First-principles data

| compound | space group | functional | remark | result |
|---|---|---|---|---|
| In2Al2N3P | C2, no. 5 | HSE03 | - | calculated band gap 1.15 eV |
| LuRhH6 | R-3m | r²SCAN | without LO-TO splitting | top optical phonon 2089 cm-1 |